Computed values

Task: estimate the DD-r²SCAN result for a native silicon interstitial neighboring zinc at a substitutional site in Si (net spin 1 μB at charge +1 and 0 μB at charge 0) (remark: it has rearranged away from the named sites).
Answer: transition level above valence band (+1/0) 0.66 eV and transition level below conduction band (+1/0) 0.48 eV

Q: What does LAK on r²SCAN geometries give for a Ga atom (bonded to 4 O; 3.20 Å from the defect) at interstitial H (charge -1; as a hydroxyl; nearest metals Ga at 2.4 Å, Zn at 2.6 Å, Zn at 2.7 Å, Zn at 3.1 Å and Ga at 3.2 Å) in amorphous GaZnO_x (Ga/Zn = 2/1) (remark: such values missed their lab check; a learned potential made the glass; metals trap two of the electrons)?
A: The quadrupole coupling C_Q of ⁷¹Ga is 11.6 MHz.

Task: estimate the harmonic transition-state theory on rev-vdW-DF2 result for BH3* → BH2* + H* on Rh(211) at an hfac precoverage of 1.7 nm⁻² (1.78 nm² cell, hfac: hexafluoroacetylacetonate) (remark: this method missed its lab check on clean surfaces' barriers; the layer has a lower arrangement that the search missed; the search may have missed a lower arrangement of the layer).
Answer: log10 of the forward rate constant in s⁻¹ (200 °C) 11.5, log10 of the forward rate constant in s⁻¹ (300 °C) 12.0, log10 of the forward rate constant in s⁻¹ (400 °C) 12.3 and log10 of the backward rate constant in s⁻¹ (300 °C, per site at unit coverages) 7.6

Task: estimate the r²SCAN+rVV10 result for the reaction GaCl(g) + NH2* → NH(GaHCl)* (insertion in a surface bond) at a surface Al atom on otherwise H-terminated AlN(0001) (H on three top atoms in four, a neighbouring Al bears H, 1.00 nm² cell) (remark: not checked against measurements; a lower path may exist; the surface rearranged as it relaxed).
Answer: activation barrier (from the adsorbed state) 2.40 eV and transition-state energy (relative to the separated reactants) 0.09 eV

Task: estimate the r²SCAN with half a core hole result for an O atom (neighbours Zn at 2.01 Å (which has 5 O), In at 2.13 Å (5 O), In at 2.15 Å (6 O), In at 2.55 Å (5 O)) in amorphous InGaZnO_x (In/Ga/Zn molar ratio 5/1/6) (defect-free, quenched sample 6, 1 eV broadening, energy scale calibrated to ZnO's measured peak) (remark: not checked against measurements; a learned potential made the glass).
Answer: peak cross-section of the O K-edge absorption (1st of 3 peaks) 1.25 Mb, peak cross-section of the O K-edge absorption (2nd of 3 peaks) 1.02 Mb and peak cross-section of the O K-edge absorption (3rd of 3 peaks) 0.87 Mb

Task: estimate the HSE06-D3//r²SCAN+rVV10 result for N2O adsorbate on a bare hexagonal La2O3(0001) slab (coverage 0.83 per nm², intact).
Answer: adsorption energy (negative if bound) -0.34 eV

Q: What does PBEsol give for Pd2Al3 in P-3m1 (D513 structure, in tension along [10-10], other stresses relaxed) (remark: not checked against measurements)?
A: The engineering tensile strain at the peak stress is 17.5 %.

Q: What does RPBE//rev-vdW-DF2 give for an AlH(CH3)2 surface species on the mixed Al–Ni termination of NiAl(110) with cyclopentadienyl (Cp) preadsorbed at an areal density of 3.7 nm⁻² (1.64 nm² cell) (remark: the same calculation in rev-vdW-DF2 missed its lab check on clean surfaces; the layer rearranges into a higher form than its reference, and a lower one may exist; the clean surface's cell may differ in width)?
A: The change in adsorption energy from the clean surface (positive if weaker) is 0.80 eV.

Task: estimate the HSE06 result for a silicon-on-yttrium substitution neighboring a nitrogen-on-oxygen substitution in cubic O3Y2 in Ia-3 (charge -1, spin 1/2, on the Y site with 6 O at a mean 2.28 Å, about C1 symmetry, nucleus: O with 4 Y at 2.21 to 2.30 Å, 4.17 Å from the atom with the most spin) (remark: this charge is never the stable one).
Answer: principal ¹⁷O hyperfine value (smallest in size) -11.1 MHz, principal ¹⁷O hyperfine value (middle in size) -11.5 MHz, principal ¹⁷O hyperfine value (largest in size) -18.9 MHz and core-polarization part of the isotropic ¹⁷O hyperfine coupling 1.48 MHz

Task: estimate the LAK on r²SCAN geometries result for arsenic-doped ZnTe (F-43m) with a dopant concentration of 5.6×10²⁰ atoms/cm³ (3.12% of the tellurium replaced) (periodic array of neutral dopants, at the undoped r2SCAN+rVV10 lattice, no spin-orbit coupling) (remark: not checked against measurements).
Answer: Fermi level below the valence band edge (undoped host with as many holes in jellium) 0.161 eV

Task: estimate the r²SCAN+rVV10//rev-vdW-DF2 result for the reaction Al(C2H5)2I* → Al(C2H5)I* + C2H5* on Al/Cu-terminated η2-CuAl(001) (axes b < c < a) (remark: this method puts whole depositions too far uphill).
Answer: reaction energy (each species adsorbed separately) 0.02 eV

Task: estimate the PBEsol ΔSCF on r²SCAN+rVV10 geometries result for a C atom (in CHO2; bonded to H and 2 O) of reacted HCOOH (split into CHO2 (on Zn) and H (on O)) on pristine wurtzite ZnO(10-10) (coverage 0.75 per nm²) (remark: other products may be lower; less sure, as electrons probably drifted into a level that the hole pulls down).
Answer: core-level C 1s binding energy (from the vacuum level of the adsorbate-free surface, calibrated to one measured line) 293.39 eV